Computed values

Heusler TiCo2Al [Fm-3m], (110) surface, 4.1 Å film
functional: WC
remark: doubtful: it includes the strain energy of another functional's geometry
surface energy: 2.3 J/m2

CoGaRuV(1 1 0) surface [F-43m, No. 216], 8.2 Å thick layer
functional: WC
remark: doubtful: it includes the strain energy of another functional's geometry
surface energy: 2.3 J/m2

Fe3Ti2Zr(1 1 0) surface [P4/mmm, No. 123], 4.2 Å thick layer
functional: BEEF-vdW
remark: doubtful: it includes the strain energy of another functional's geometry
surface energy: 2.1 J/m2

scandium tantalate(0 0 1) surface [P2_1, No. 4], 5.1 Å thick layer
functional: r2SCAN meta-GGA
surface energy: 1.9 J/m2

Co4FeNi8(1 1 0) surface [C2/m, No. 12], 9.5 Å thick layer
functional: HSE06 hybrid DFT
remark: doubtful: it includes the strain energy of another functional's geometry
surface energy: 2.0 J/m2

HfMgSc(1 0 0) surface [P4/nmm, No. 129], 11.1 Å thick layer
functional: DFT (PBEsol)
surface energy: 1.4 J/m2

TaWN2 [Cmc21], (110) surface, 8.1 Å film
functional: DFT (PBEsol)
surface energy: 2.5 J/m2

SrCa2Zn2 [I4/mmm], (100) surface, 4.9 Å film
functional: r2SCAN+SOC
remark: doubtful: it includes the strain energy of another functional's geometry
surface energy: 0.4 J/m2